## RbDyO2 (R-3m)
HSE06 results
maximum local spin moment: 4.919 Bohr magnetons

## monoclinic As₂SSc₆ (No. 12), (010) slab, 3.7 Å thick layer
BEEF-vdW results
electronic density of states near the Fermi level (within about 0.2 eV): 1.448 states/eV per atom

## monoclinic Hf₂InRu₄Sc (No. 10)
HSE06 results
electronic density of states near the Fermi level (within about 0.4 eV): 0.418 states/eV per atom
enthalpy of mixing ΔH_mix from the R3̄m end members Hf₃Ru₄In and Sc₃Ru₄In: -15.60 meV atom⁻¹

## rhombohedral CGe₆ (No. 160), neutral C vacancy (site 1 of 2), supercell of 42 atoms, under carbon-rich conditions
HSE06 results
remark: doubtful: it includes the strain energy of another functional's geometry
energy of formation: -1.86 eV

## cubic AlCoRuTi (No. 216), (110) slab, 10.4 Å thick layer
r²SCAN results
workfunction: 4.49 eV

## tetragonal AlCuLaSi₂ (No. 119), (100) slab, 4.1 Å thick layer
HSE06 results
calculated band gap: 0.00 eV

## Y3Te2S2 (C2/m), (001) surface, 7.2 Å film
HSEsol results
remark: doubtful: it includes the strain energy of another functional's geometry
surface energy: 0.44 J m-2

## Hf6CuTe2 (P-62m)
r²SCAN results
heat of formation: -0.42 eV/atom

## cubic CrF₆Rb₃ (No. 225)
HSE06 results
maximum local spin moment: 2.581 Bohr magnetons

## monoclinic ordered Sn₀.₄Ge₀.₆Se₀.₂Te₀.₈ (No. 8), neutral Te vacancy (site 1 of 4), pure-element reservoirs, 30-atom supercell
HSE06 results
remark: doubtful: it includes the strain energy of another functional's geometry
energy of formation: 2.74 eV

## LaRu (P63/mmc), (11-20) surface, 7.3 Å film
rev-vdW-DF2 results
calculated band gap: 0.00 eV

## 15R-CSi, Te incorporated on the Si sublattice (site 4 of 5), 1 out of 35
PBEsol results
energy of substitution: 6.87 eV

## tetragonal Al₅Fe₂Ti (No. 139), (100) slab, 3.9 Å thick layer
MACE-MPA-0 (machine-learned potential) results
surface energy: 1.73 J m-2

## monoclinic Hf₃NbV₈ (No. 8)
LDA results
electronic density of states near the Fermi level (within about 0.4 eV): 1.726 states/eV per atom

## trigonal Ga₂RhSr₆ (No. 157), neutral Sr vacancy (11-fold site), 27-atom simulation cell
r²SCAN results
electronic density of states near the Fermi level (within about 0.4 eV): 0.675 states/eV per atom

## AsSi, neutral Si vacancy (site 3 of 3) in a sheet, supercell of 36 atoms, under arsenic-rich conditions
LDA results
remark: doubtful: it includes the strain energy of another functional's geometry
energy of formation: 2.10 eV

## trigonal Au₂Ni₇ (No. 162), neutral Ni vacancy (next to 6 Au and 6 Ni), supercell of 27 atoms, under gold-rich conditions
HSE06 results
remark: doubtful: it includes the strain energy of another functional's geometry
energy of formation: 0.95 eV

## trigonal PS₂Y₃ (No. 164), neutral S on the P site, 24-atom simulation cell
MS-B86bl results
electronic density of states near the Fermi level (within about 0.4 eV): 0.381 states/eV per atom

## tetragonal Sb₃Ti₅ (No. 140), (101) slab, 9.6 Å thick layer
LDA results
electronic density of states near the Fermi level (within about 0.2 eV): 1.112 states/eV per atom

## trigonal Ag₅Au₃In₄ (No. 156)
r²SCAN results
electronic density of states near the Fermi level (within about 0.4 eV): 0.288 states/eV per atom

## monoclinic PPt₃Y (No. 6), As incorporated on the P sublattice, 1 out of 6
HSE06 results
electronic density of states near the Fermi level (within about 0.4 eV): 0.368 states/eV per atom

## RuRhNi2 (I-4m2), (100) surface, 5.4 Å film
r²SCAN results
surface energy: 2.83 J m-2

## rhombohedral AgSb₃ (No. 166), neutral Ag vacancy, 52-atom simulation cell
r²SCAN results
electronic density of states near the Fermi level (within about 0.4 eV): 0.479 states/eV per atom

## Ti2In3 (P4/m), Zr substituting for Ti, 1 in 12
MACE-MPA-0 (machine-learned potential) results
energy of substitution: -0.41 eV